First-principles data

Rh migration by the interstitial mechanism in Ti2AlN in P63/mmc was studied in r2SCAN, where its Rh magnetic moment in the lowest-energy configuration equals 0 Bohr magnetons, its relaxation volume in the lowest-energy state equals 12.2 Å³, its minimum Rh-Al distance in the ground state equals 2.25 Å and its minimum Rh-Ti distance in the ground state equals 2.57 Å.